Computed values

Formula	Symmetry	System	Method	Remark	Result
HfZrO4	Cmmm	point defect H_{i}	r2SCAN	this charge state isn't settled	Bader charge of the H atom in charge state -2 -0.56 e; Bader charge of the H atom in charge state -3 -0.60 e
Al7BN8	Cm	point defect H_{i}, ordered alloy	r2SCAN	-	Bader charge of the H atom in charge state +1 0.31 e; Bader charge of the H atom in charge state -1 -0.85 e
interstitial H in a stack of amorphous HfO2 between TiN(001) electrodes with 5.2 more O per nm²	-	3.2 Å inside the electrode from interface 1, 8.6×10¹³ per cm²	HSE06	one site in one model	q_B(H), the net Bader charge -0.39 e
H_i in a supercell of m-HfO2(001) between TaN(001) electrode slabs	-	N = 7.5×10¹³ cm⁻², inside the electrode at 3.3 Å from interface 1	r2SCAN	one site in one model; unstable Bader basins	q_B(H), the net Bader charge -0.53 e
YAl3N4	Cm	interstitial H, an ordered alloy	r2SCAN	-	Bader charge of the H atom in charge state +1 0.28 e; Bader charge of the H atom in charge state -1 -0.76 e
corundum-type Ga2O3	-	point defect H_{O}	r2SCAN	-	Bader charge of the H atom in charge state +1 -0.53 e
ScAl7N8	Cm	interstitial H, an ordered alloy	r2SCAN	-	Bader charge of the H atom in charge state +1 0.40 e; Bader charge of the H atom in charge state -1 -0.78 e
zinc blende AlP	F-43m	point defect H_{P}	r2SCAN	-	Bader charge of the H atom in charge state +2 -0.79 e; Bader charge of the H atom in charge state 0 -0.86 e; Bader charge of the H atom in charge state -1 -0.88 e